{"compound": "PbTa₂O₆", "space_group": "P3̄1m", "method": "HSE06+BSE", "Eb (lowest direct exciton) [eV]": 0.385, "spectral position of the lowest-energy bright exciton [eV]": 4.047, "n(589 nm) with excitonic effects": 2.292}
{"compound": "Ba₂PbZr₃O₉", "space_group": "C2", "system": "(100) biaxial strain, ε = +3.6%", "method": "HSE06+BSE", "Eb (lowest direct exciton) [eV]": 0.437, "n(589 nm) with excitonic effects": 2.335}
{"compound": "CuAgN2C2O2", "space_group": "P-1", "system": "P-1 order with 100% unlike pairs", "method": "HSE06+BSE", "Eb (lowest direct exciton) [eV]": 0.756, "spectral position of the lowest-energy bright exciton [eV]": 2.744, "n(589 nm) with excitonic effects": 2.326}
{"compound": "Be₂F₃I", "space_group": "Cm", "system": "+1% uniaxial deformation along [010]", "method": "HSE06+BSE", "Eb (lowest direct exciton) [eV]": 1.523, "spectral position of the lowest-energy bright exciton [eV]": 4.727, "n(589 nm) with excitonic effects": 1.653}
{"compound": "BaMgAg₂P₂O₈", "space_group": "P3̄", "method": "HSE06+BSE", "Eb (lowest direct exciton) [eV]": 1.150, "spectral position of the lowest-energy bright exciton [eV]": 4.100, "n(589 nm) with excitonic effects": 1.843}
{"compound": "ScAl₃BN₅", "space_group": "R3m", "method": "HSE06+BSE", "Eb (lowest direct exciton) [eV]": 0.754, "spectral position of the lowest-energy bright exciton [eV]": 3.486, "n(589 nm) with excitonic effects": 2.300}
{"compound": "C₄Cl₆", "space_group": "C2/m", "method": "HSE06+BSE", "Eb (lowest direct exciton) [eV]": 2.725, "spectral position of the lowest-energy bright exciton [eV]": 4.038, "n(589 nm) with excitonic effects": 1.704}
{"compound": "MoH₃F₃", "space_group": "R3m", "system": "under 4 GPa", "method": "G0W0+BSE", "Eb (lowest direct exciton) [eV]": 2.247, "spectral position of the lowest-energy bright exciton [eV]": 3.252, "n(589 nm) with excitonic effects": 2.081}
{"compound": "Kr", "space_group": "Fm3̄m", "system": "(111) biaxial strain, ε = +1%", "method": "HSE06+BSE", "Eb (lowest direct exciton) [eV]": 2.033, "spectral position of the lowest-energy bright exciton [eV]": 6.601, "n(589 nm) with excitonic effects": 1.474, "experimental value": "unstrained Kr (solid, Fm-3m): exciton binding energy = 1.5 eV (Frenkel exciton, gap minus lowest exciton energy), refractive index = 1.346 (at 546.1 nm, solid at the triple point)"}
{"compound": "C₆H₄F₈N₂O₆", "space_group": "P1̄", "system": "-1.5% uniaxial deformation along [100]", "method": "HSE06+BSE", "Eb (lowest direct exciton) [eV]": 5.311, "spectral position of the lowest-energy bright exciton [eV]": 3.857}
{"compound": "K₂ZrTiO₆", "space_group": "Cm", "system": "+0.8% uniaxial deformation along [100]", "method": "G0W0+BSE", "Eb (lowest direct exciton) [eV]": 1.005, "spectral position of the lowest-energy bright exciton [eV]": 3.576, "n(589 nm) with excitonic effects": 2.018}
{"compound": "Si4H8N2S2", "space_group": "C2/c", "system": "-3% biaxial strain in the (100) plane", "method": "HSE06+BSE", "Eb (lowest direct exciton) [eV]": 1.197, "spectral position of the lowest-energy bright exciton [eV]": 3.666, "n(589 nm) with excitonic effects": 2.018}